According to r2SCAN meta-GGA, a Zn atom (bonded to 4 O; to 3 O without the defect; 3.53 Å from the defect) at an O vacancy holding one H (charge +1; as H on metal; the missing O was bonded to 2 In, 1 Ga and 1 Zn; nearest metals Ga at 1.8 Å, In at 2.2 Å, In at 2.6 Å, Zn at 3.6 Å and Zn at 3.7 Å) in underdense amorphous InGaZnO4 of density 5.53 g/cm³ (remark: such values missed their lab check; a learned potential made the glass; includes a lasting rearrangement of the glass) has a nuclear quadrupole coupling constant C_Q of ⁶⁷Zn of -32.7 MHz and an electric field gradient asymmetry parameter of 0.56.